Computed values

| crystal | symmetry | system | method | remark | result |
|---|---|---|---|---|---|
| clean copper (111) surface | - | reaction HfCp(NMe2)3 → C11H22HfN3* + H* (by C-H scission; HfCp(NMe2)3 = (cyclopentadienyl)tris(dimethylamido)hafnium) at a full inhibitor layer of 1,2,4-triazole (bound by triazole → C2H2N3* + ½ H2; 5.4 per nm²), 1.48 nm² cell | optB88-vdW//r2SCAN+rVV10 | not checked against measurements; an unconfirmed saddle; the inhibitors move aside, over an unknown barrier | energy of the transition state with respect to the separated reactants -0.15 eV; barrier height measured from the adsorbed state 1.41 eV; ΔE_TS = E_TS(with inhibitor) − E_TS(without inhibitor), best site on each surface 0.38 eV |
| aqueous conversion of [In(C4H5O4)(OH)(H2O)4]⁺ (octahedral, singlet, ligand bound by 1 carboxyl O, protonated at carboxyl O) to [In(C4H4O4)(H2O)5]⁺ (octahedral, singlet, ligand bound by 1 carboxyl O) | - | balanced by liquid water; ligand, in any protonation state: succinate | LC-ωPBE-D3(BJ)/SMD//B3LYP-D4 with no outer waters | not checked against measurements | ΔG° at 25 °C -5.4 kJ/mol |
| reactant adduct of the vapor-phase abstraction step AlF3 + SiH3 → AlF2 + SiH3F | - | doublet | ωB97M-V//ωB97X-D3(BJ) | not checked against measurements | enthalpy at 298 K with respect to the infinitely separated reactants -28.7 kJ/mol |
| [Cd(C2H4NO2)(H2O)4]⁺ in aqueous solution | - | octahedral, singlet, ligand bound by 1 amine N and 1 carboxyl O; ligand, in any protonation state: glycinate | B3LYP-D4/C-PCM with no outer waters | - | bond distance d(O–H) for the H with the most positive atomic charge 0.971 angstrom; ZPE 432.2 kJ/mol; coordination number of the Cd center 6 |
| one Au atom on free-standing graphene bearing a double vacancy with 4 rim substitutions alternating between N and O | - | - | r2SCAN+rVV10 | this method missed its lab check | maximum binding energy over all sites, relative to the free atom (positive = bound) 0.88 eV; energy at the penetration transition state, referenced to the free atom 0.01 eV; energy at the most stable site relative to bulk Au 2.94 eV; relative energy of the pass-through transition state (zero: Au atom in its bulk) 3.82 eV; energy change from an adatom on the pristine sheet to the most stable site -0.37 eV; ΔE_TS for passing through the sheet (ref. adatom on pristine sheet) 0.51 eV |
| amorphous mixed oxide of indium, gallium and zinc in the atomic proportions 1:3:6 | - | random atom, defect-free | HSE06 ΔSCF on r2SCAN geometries | not checked against measurements; a learned potential made the glass | average O 1s binding energy of the 3 sites bonded to 1 In and 3 Zn minus the average for O in the defect-free film -0.56 eV; average Zn 2p binding energy shift of 8 sites with respect to the Zn average in the defect-free film 0.06 eV; lowest of 8 site-resolved zinc 2p binding-energy shifts, with the zinc mean in the defect-free film taken as zero -0.40 eV; XPS binding-energy shift of Zn 2p from the zinc average in the defect-free film (highest value among 8 sites) 0.62 eV; site-to-site variation (1σ) in the Zn 2p core-level shift across 8 sites 0.36 eV |
| IrAl | Pm-3m | free-standing 1.91 nm thick (110) film, 9 atomic layers | RPBE on rescaled r2SCAN geometries | this method missed its lab check on elements' work functions | electron work function 4.91 eV |
| adsorbed NO on Ru(10-15) | - | - | r2SCAN+rVV10//rev-vdW-DF2 | the same calculation in rev-vdW-DF2 missed its lab check on binding energies | Gibbs free energy change on adsorption (harmonic) at 200 °C and 10 Pa -2.11 eV; Gibbs free energy change on adsorption (harmonic) at 300 °C and 10 Pa -1.85 eV; Gibbs free energy change on adsorption (harmonic) at 400 °C and 10 Pa -1.59 eV |
| [Fe(C7H6N2)(OH)(H2O)4]2+ in water | - | octahedral, sextet, ligand bound by 1 ring N, protonated at ring N; ligand, in any protonation state: benzimidazole | ωB97M-V/SMD//B3LYP-D4 with 12 explicit outer waters | - | total IAO charge of the explicit outer hydration shell 0.55 e |
| NbI* on Si-terminated NbSi2(10-12) | - | - | RPBE//rev-vdW-DF2 | the same calculation in rev-vdW-DF2 missed its lab check | E_form (ref. Nb(s), HI(g), H2(g)) -1.93 eV |
| perovskite CaTiO3 supercell of 8 formula units with 1 Ti vacancy and 2 O vacancies | - | lowest arrangement found, stress-free, space group P1, pseudocubic axes a ≤ b ≤ c | LDA | the same calculation in PBEsol on the r2SCAN+rVV10 structure missed its lab check | aa component of the electronic dielectric tensor 5.38; high-frequency dielectric constant along b 5.44; clamped-ion dielectric constant in the c direction 5.40 |
| dissociative electron attachment to gas-phase GeH2Cl2 yielding H⁻ and GeHCl2 | - | - | ωB97M-V//ωB97X-D3(BJ) | not checked against measurements | thermochemical threshold at 0 K 2.61 eV |
| orthorhombic ZrSi | Cmcm | chlorine interstitial defect (Cl_i) | PBEsol + defect scattering theory | not checked against measurements | average residual resistivity per at.% over crystal directions, dilute limit 29.4 μΩ cm per at.% |
| aqueous cleavage of the In-O bond of In(OH)2(H2O)-OGa(OH)2(H2O) (a cluster model of an oxide of In, Ga, Zn or Sn, such as IGZO or ITO) by H3PO4 | - | 3 further explicit waters, etchant at 1 mol/L, a path on which the metal first binds the new group | ωB97M-V/SMD//B3LYP-D4 | this method missed its lab check; includes the metal's uptake of water; the metal may hold too few waters; forms with a further bridge, which can be much lower, were left out | E_el(reactant complex) − E_el(separated reactants) -169.3 kJ/mol; ΔE‡_el (separated reactants → TS1, In-O bond formation) -138.2 kJ/mol; electronic energy of intermediate I1 (bond retained, non-aqua ligand newly attached to the metal) measured from the separated-reactant limit -152.3 kJ/mol; electronic energy of TS2 (2 H transfers) relative to the separated reactants -140.1 kJ/mol; electronic energy of the second intermediate (bond intact, new non-water ligand on the metal) relative to separated reactants -183.5 kJ/mol; ΔE_el of the In–O bond-breaking transition state TS3 vs. separated reactants -123.2 kJ/mol |
| a-SiO2 with an OH site density of 4.1 sites/nm² | - | (ethylcyclopentadienyl)(pyrrolyl)ruthenium adsorbed on a full inhibitor layer of acetic acid (bound by AcOH + OH* → C2H3O2* + H2O; 3.4 per nm²), less one molecule per cell,, 1.45 nm² cell | transition-state theory on ωB97M-V//r2SCAN+rVV10 | not checked against measurements; one patch of a glass that a learned potential made; the slab has a lower form; with estimated vibrations | Arrhenius activation energy of molecular desorption at 250 °C 0.94 eV; base-10 logarithm of the rate constant for desorption of the intact molecule in s⁻¹ at 150 °C 6.8; base-10 logarithm of the rate constant for desorption of the intact molecule in s⁻¹ at 250 °C 8.9; base-10 logarithm of the rate constant for desorption of the intact molecule in s⁻¹ at 350 °C 10.4 |
| amorphous mixed oxide of indium, gallium and zinc in the atomic proportions 5:1:3 | - | In atom (with a share of the trapped electrons; neighbours O at 2.07, 2.17, 2.21 and 2.23 Å; nearest metal Zn at 3.04 Å; 1.83 Å from the defect) at an O vacancy holding one H (charge -1; as H on metal; the missing O was bonded to 1 Ga and 2 Zn; nearest metals In at 1.6 Å, In at 1.8 Å, Zn at 1.9 Å, Zn at 3.5 Å and In at 3.6 Å) | HSE06 ΔSCF on r2SCAN geometries | not checked against measurements; a learned potential made the glass; it may ionize in a larger cell; metals trap two of the electrons, and in HSE06 such forms are almost never as stable as charge +1; without the cell's charged background, about 0.2 eV higher per unit of positive charge | In 3d binding energy relative to the average for indium in the defect-free film -0.59 eV |
| wurtzite GaN with Mg on 25% of the cation sites and Hf on 25% of the cation sites | - | stress-free, one quasi-random Ga24Mg12Hf12N48 cell | PBEsol | not checked against measurements | ε_11^S (static, ⊥ c) 10.88; ε_33^S (static) 14.45 |
| step ScBr3(ad) + Al(ad) → ScBr2(ad) + AlBr(ad) on the Al/Sc termination of Al3Sc(111) | - | - | rev-vdW-DF2 | this method missed its lab check | activation barrier from reactants adsorbed at infinite separation 0.95 eV |
| h-BN | P63/mmc | interstitial Na | DD-RSH-CAM | a lower state may be missing; a further charge may be stable; this method missed its lab check | most positive stable charge state 1 e; lowest thermodynamically stable charge state 0.00 e |
| β-Si3N4(0001) with 6.0 NH2 and 6.0 NH per nm², after Br-for-NH2 exchange at 0.7 per nm² | - | 1.50 nm² cell | r2SCAN+rVV10 | - | change in vacuum level on surface modification, aligned to the potential in the slab interior 0.33 eV |
| clean tungsten (110) surface | - | reaction Hf(OtBu)4 → Hf(OtBu)3* + OtBu* (Hf(OtBu)4 = tetrakis(tert-butoxo)hafnium) at a full inhibitor layer of butanal (bound by butanal → C4H7O* + ½ H2; 4.0 per nm²), less one molecule per cell,, 1.48 nm² cell | optB88-vdW//r2SCAN+rVV10 | not checked against measurements; from a constrained structure, not a true saddle | energy of the transition state with respect to the separated reactants 1.82 eV; barrier height measured from the adsorbed state 3.27 eV; ΔE_TS = E_TS(with inhibitor) − E_TS(without inhibitor), best site on each surface 4.24 eV |
| amorphous InGaO_x (In/Ga = 1/1) | - | Ga atom (bonded to 4 O; 3.82 Å from the defect) at an O vacancy (charge +2; the missing O was bonded to 3 In and 1 Ga; nearest metals In at 2.2 Å, Ga at 2.3 Å, In at 2.5 Å, In at 2.6 Å and Ga at 3.8 Å) | r2SCAN | not checked against measurements; a learned potential made the glass; without the cell's charged background, about 0.2 eV higher per unit of positive charge; with the core hole its sign may differ | Ga 1s BE shift (initial state only) vs. mean Ga BE of the defect-free film -0.14 eV; initial-state contribution to the Ga 1s binding energy shift, referenced to the same atom with no defect present 0.01 eV |
| clean molybdenum (110) surface | - | tricarbonyl(trimethylenemethane)ruthenium adsorbed on a full inhibitor layer of trimethoxy(propyl)silane (bound by Si(nPr)(OMe)3 → SiC5H13O2* + CH2O* + ½ H2; 2.0 per nm²), less one molecule per cell,, 1.54 nm² cell, gas at 10 Pa | transition-state theory on rev-vdW-DF2//r2SCAN+rVV10 | not checked against measurements; the adsorbed molecule has taken so much charge that it has all but reacted; with estimated vibrations | log10 of the equilibrium fractional coverage by the intact molecule at 250 °C, ignoring reactions 0.0 |
| α-Al2O3 | R-3c | substitutional mercury on the aluminum site (Hg_Al), in its lowest form at each charge | HSE06 | not checked against measurements | E(0/−) - E_VBM 1.87 eV; dε(0/-1)/dP, referenced to the VBM 10 meV/GPa; d(E_C − E_T)/dp, 0/-1 level 42 meV/GPa |
| the gas-phase dissociative ionization e⁻ + CH2SH → HSCH⁺ + H + 2 e⁻ | - | parent molecule: sulfanylmethyl radical | CCSD(T)//ωB97X-D3(BJ) | not checked against measurements | thermochemical threshold at 0 K 12.37 eV |
| one N atom replacing one O atom in amorphous In-Ga oxide (In:Ga atomic ratio 3:1) | - | at an O site originally bonded to In at 2.15 Å, In at 2.16 Å, In at 2.17 Å, In at 2.21 Å, Fermi level at the conduction band minimum, against ½N2 and ½O2 | HISS | a learned potential made the glass; not checked against measurements, and a related check on crystals missed; one site in one model; includes a lasting rearrangement of the glass | formation energy in charge state +1 6.85 eV |
| quartz-type GeO2 | - | vacant oxygen site (Va_O), charge +2, atom: O with 3 Ge at 1.87 to 1.93 Å, 1.9 Å from the defect | r2SCAN | - | ground-state partial charge on oxygen from Bader analysis -1.28 e; change in O Bader charge relative to the perfect crystal -0.02 e |
| loss of Cl⁻ from gaseous TiCl2Br⁻ to give TiClBr | - | - | ωB97M-V//ωB97X-D3(BJ) | not checked against measurements | D(0 K) 3.04 eV |
| SiCl3OH adsorbed on Ru/Si-terminated CsCl-type RuSi(110) | - | - | optB88-vdW//rev-vdW-DF2 | the same calculation in rev-vdW-DF2 missed its lab check on binding energies | Gibbs free energy change on adsorption (harmonic) at 200 °C and 10 Pa 0.70 eV; Gibbs free energy change on adsorption (harmonic) at 300 °C and 10 Pa 0.96 eV; Gibbs free energy change on adsorption (harmonic) at 400 °C and 10 Pa 1.22 eV |
| yttrium- and titanium-doped Pca2_1 Hf0.5Zr0.5O2 with the two dopants on 6.25% and 3.12% of the cation sites respectively and 1.56% of the O sites vacant for charge compensation | - | stress-free, one quasi-random Zr15Hf14Y2TiO63 cell, uniform polarization reversal through the tetragonal structure | r2SCAN+rVV10 | - | volume per cation site at the transition state 33.67 Å^3; calculated band gap (at the transition state) 3.25 eV |
| tetragonal (P42/nmc) Hf0.5Zr0.5O2 with La on 6.25% of the cation sites, Ti on 3.12% of the cation sites and compensating vacancies on 1.56% of the O sites | - | stress-free, one quasi-random Zr15Hf14La2TiO63 cell | LDA | the same calculation in r2SCAN+rVV10 missed its lab check; the tetragonal cell is distorted, and is tetragonal only on average | mean static relative permittivity at constant strain 36.1; smallest principal static relative permittivity, strain-clamped 23.1; middle eigenvalue of the static dielectric tensor at fixed strain 40.4; ε_max^S (static, largest principal value) 44.8 |
| antiparallel bilayer HfS2 sliding from AbC AcB to AbC BaC stacking | - | under a vertical pressure of 1 GPa, sites lettered from the bottom, anions in capitals | r2SCAN+rVV10 | not checked against measurements | second-order 2D elastic constant C11 of a single sheet 90.8 N/m; second-order 2D elastic constant C12 of a single sheet 16.0 N/m |